A random solid solution of VxMn1−xO2 (x = 0.25) (No. 62) was studied in r2SCAN+U, where its mean absolute spin magnetic moment within Mn atomic spheres equals 2.69 Bohr magnetons, its mean absolute spin magnetic moment within V atomic spheres equals 0.80 Bohr magnetons and its mean absolute spin magnetic moment within O atomic spheres equals 0.05 Bohr magnetons. Diffusion of interstitial Zr in diamond-cubic Si (neutral, unpaired electrons: 2) was studied in DFT-r2SCAN (remark: At the lowest form or the saddle a carrier is only weakly bound, and spreads over much of the supercell), where its barrier to long-range migration in 3D equals 2.33 eV. Within DFT-r2SCAN, a substitutional Y impurity at the Al site paired with interstitial N in 2H-AlN is found to have a (+3/+2) defect level above the top of the valence band of -0.31 eV, a (+2/+1) defect level above the top of the valence band of 0.22 eV, a (+1/0) defect level above the top of the valence band of 1.28 eV, a (0/-1) defect level above the top of the valence band of 2.08 eV and a (-1/-3) defect level above the top of the valence band of 4.21 eV. P vacancy in ZnGeAsP (Cc) was studied in r2SCAN with HSE06 band edges, where its no. of unpaired e⁻ (charge +1) equals 0.00, its no. of unpaired e⁻ (charge 0) equals 1, its no. of unpaired e⁻ (charge -1) equals 0.00 and its no. of unpaired e⁻ (charge -3) equals 0.00. Within r2SCAN with HSE06 band edges, a substitutional N impurity at the O site in KTP-type GeKO5P (site 4a at 0.11 0.81 0.53) is found to have a (+1/0) defect level above the top of the valence band of 0.24 eV, a (+1/0) defect level below the bottom of the conduction band of 5.40 eV, a (0/-1) defect level above the top of the valence band of 2.49 eV and a (0/-1) defect level below the bottom of the conduction band of 3.15 eV. The (011) face of C28H28Br2Cd2N4O10 (No. 2) (terminated by H over H and H) was studied in r2SCAN+rVV10, where its outward relaxation of surface H atoms relative to the slab center equals 0.66 Å. Within r2SCAN with HSE06 band edges, F vacancy in Ba2Ti4O9F2 (C2/m) (in the growth that favours it most) (remark: further charges may be stable) is found to have a midgap formation energy of -0.81 eV. A random solid solution of NixFe1−xTa2O6 (x = 0.25) (No. 136) was studied in DFT-HSE06, where its calculated band gap equals 2.56 eV. The (001) face of CdCu2SSe3Si (No. 8) (terminated by a half layer of Cu over 2 Se, from the bulk band edges) was studied in DFT-r2SCAN, where its electron affinity equals 3.86 eV. IrLu6O12 (No. 148) was studied in DFT-r2SCAN, where its calculated lowest direct bandgap equals 0.89 eV and its calculated band gap in the presence of spin-orbit coupling equals 0.69 eV. A random alloy of Ca0.125Y0.875VO3 (Pnma) was studied in r2SCAN+U, where its V/N equals 11.2 Å³/atom. Within DFT-HSE06, a vacant Te site in chalcopyrite AlCuTe2 (remark: further charges may be stable) is found to have a (+2/0) defect level above the top of the valence band of 0.12 eV, a (+2/0) defect level below the bottom of the conduction band of 2.14 eV, a (0/-2) defect level above the top of the valence band of 1.30 eV and a (0/-2) defect level below the bottom of the conduction band of 0.96 eV. Within DFT-HSE06, a substitutional Be impurity at the Ga site paired with a substitutional Sn impurity at the Ga site in β-Ga2O3 is found to have an Eb (energy released on pairing) for Be_Ga⁰ + Sn_Ga⁺¹ -> (Be_Ga–Sn_Ga)⁺¹ of 0.13 eV and an Eb (energy released on pairing) for Be_Ga⁻¹ + Sn_Ga⁺¹ -> (Be_Ga–Sn_Ga)⁰ of 0.51 eV. Within DFT-r2SCAN, the (110) surface of NiSi3P4 (I-42m) (ending in NiSiP2 over Si2P2 and, on the other side, ending in Si2P2 over NiSiP2) is found to have an average surface formation energy of 0.94 J/m² and an average isotropic surface stress (positive = tensile) of 0.2 N/m. Within RPA+ on HSE06's orbitals, diffusion of interstitial Mg in 4H-CSi (+2 charge state) (remark: this method missed its lab check) is found to have a migration barrier in the (0 0 1) plane of 2.71 eV. Within DFT-r2SCAN, the (0001) face of B2Ba3O6 (No. 167) (terminated by BO3 over 3 Ba, from the bulk band edges) is found to have an electron affinity of -0.56 eV. Within DFT-HSE06, a substitutional Cl impurity at the Se site in SbSe2 (No. 12) (site 4i at 0.35 0 0.4) is found to have a (+1/0) defect level above the top of the valence band of 1.21 eV and a (+1/0) defect level below the bottom of the conduction band of 0.00 eV. Within DFT-r2SCAN, the (01-12) face of BEuN2 (No. 167) (terminated by Eu over N) is found to have an outward relaxation of surface Eu atoms relative to the slab center of -0.23 Å. A substitutional Li impurity at the Zn site in F6SnZn (No. 148) was studied in r2SCAN with HSE06 band edges (remark: further charges may be stable), where its (0/-1) defect level above the top of the valence band equals 1.99 eV and its (0/-1) defect level below the bottom of the conduction band equals 4.37 eV. Within r2SCAN+rVV10, the (001) surface of Pd(NO3)2 (P21/c) (ending in O over O, from the bulk band edges) is found to have an electron affinity of 5.20 eV. Within DFT-r2SCAN, the (101) face of KO4PSr (No. 62) (terminated by 2 O over K) is found to have an ESS − EV (filled surface states) of 0.74 eV, a depth of empty surface states below the conduction band minimum of 1.61 eV and a mean of the two principal surface stresses (tension positive) of 0.6 N/m. Within r2SCAN+rVV10 with HSE06 band edges, a substitutional vanadium impurity at the In site in BiInS3 (No. 62) (in the growth that favours it most) is found to have a charge-state +2 formation energy (EF at the VB maximum) of -0.94 eV, a charge-state +1 formation energy (EF at the VB maximum) of -0.28 eV, a charge-state 0 formation energy (EF at the VB maximum) of 0.52 eV and a charge-state -1 formation energy (EF at the VB maximum) of 2.16 eV. A substitutional F impurity at the O site in C4H8Li2O8 (No. 2) (site 2i at 0.34 0.23 0.47, in equilibrium with the phases into which the crystal would decompose) was studied in r2SCAN+rVV10 with HSE06 band edges, where its charge-state +1 formation energy (EF at the VB maximum) equals -1.88 eV, its charge-state 0 formation energy (EF at the VB maximum) equals 1.82 eV and its charge-state -1 formation energy (EF at the VB maximum) equals 6.07 eV. The (100) face of Ni3P (No. 63) (terminated by Ni3P over Ni3P) was studied in DFT-r2SCAN, where its workfunction equals 4.88 eV.